Calculated properties

Q: What does GGA-PBEsol give for tetragonal MgO2Zn in P-4m2 (at 4.5 GPa) (remark: without LO-TO splitting)?
A: The highest optical phonon frequency at Γ is 570 1/cm.

Task: estimate the OFR2 result for tetragonal CrW5 in P4/mmm (in the V5Cr lattice).
Answer: density of electronic states g(E) within roughly 0.2 eV on either side of the Fermi level 0.487 states/eV per atom

Q: What does WC give for cubic NbV4W in F-43m (in the MnWV4 lattice)?
A: The density of electronic states g(E) within roughly 0.2 eV on either side of the Fermi level is 0.515 states/eV per atom.

Task: estimate the r²SCAN result for trigonal Al5GaN6 in P3m1 (-2% [0001] uniaxial strain).
Answer: lattice parameter a 3.115 angstrom, c-axis length 14.91 angstrom, calculated density 3.828 g/cm^3, avg. NN distance r_NN 1.875 angstrom, shortest N–neighbor distance in the first coordination shell 1.860 angstrom and maximum first-shell bond length around nitrogen 1.938 angstrom

Q: What does r²SCAN give for C40 CrSi2 in P6222 (+3% uniaxial strain along [11-20])?
A: The lowest Γ-point phonon frequency excluding acoustic modes (imaginary reported as negative) is 204.5 1/cm.

Task: estimate the GW (G0W0@HSE06) result for monoclinic CaClI in C2/m (-3% [001] uniaxial strain).
Answer: calculated E_g^dir 6.883 eV

Task: estimate the GGA-PBEsol result for tetragonal Ga4HfSc3Ta4 in I4mm (uniaxial [100] strain of -4.5%, laterally clamped).
Answer: density of electronic states g(E) within roughly 0.4 eV on either side of the Fermi level 0.770 states/eV per atom, strain-induced change in total energy 35.46 meV atom⁻¹ and tension-positive uniaxial stress -14.01 GPa

Q: What does HSE give for orthorhombic AlGa5N6 in Cmmm (under biaxial strain of +2% in the (001) plane)?
A: The calculated E_g^dir is 2.248 eV.

Q: What does HSE give for tetragonal AgGa2Zr in P4/mmm (at 4.5 GPa)?
A: The volume is 17 Å3/atom.

Task: estimate the rVV10 result for ZrSnPt3Se10 in P3m1 (at 6 GPa).
Answer: volume 21 Å3/atom

Task: estimate the GGA-PBEsol result for rhombohedral AuRhS2 in R-3m.
Answer: formation energy -0.4 eV per atom

Task: estimate the MACE-MPA-0 (machine-learned potential) result for CdHg2ZnTe4 in I-4.
Answer: G_VRH 14.70 GPa, VRH Young's modulus 38.87 GPa, elastic constant C11 47.88 GPa, elastic constant C12 30.49 GPa, elastic constant C13 30.80 GPa and elastic constant C33 47.70 GPa